Simulation summary

Within r2SCAN ΔSCF on r2SCAN+rVV10 geometries, a surface Co atom (bonded to 9 Co, and to O of the adsorbate; 0.2 Å above the adsorbate-free surface's top heavy atom) beside intact adsorbed iPrOH on adsorbate-free Co (0001) facet (surface coverage 1.19 nm⁻²) (remark: its calibration, in a metal, may not carry over; about the mean of a spin-split line) is found to have a core-level Co 2p3/2 binding energy (from the Fermi level, calibrated to one measured line) of 778.31 eV. A surface Co atom (bonded to 7 Si, and to Co of the adsorbate; 0.7 Å below the adsorbate-free surface's top heavy atom) beside reacted Co(CO)3(NO) (split into C2CoNO3 (on Co and Si) and CO (on Co)) on uncovered (111) face of CoSi<sub>2</sub> with a terminal silicon–cobalt–silicon trilayer (surface coverage 0.91 nm⁻²) was studied in PBEsol ΔSCF on r2SCAN+rVV10 geometries (remark: its lab check passed, but had no case like this; its calibration, in a metal, may not carry over; other products may be lower), where its core-level Co 2p3/2 binding energy (from the Fermi level, calibrated to one measured line) equals 778.37 eV.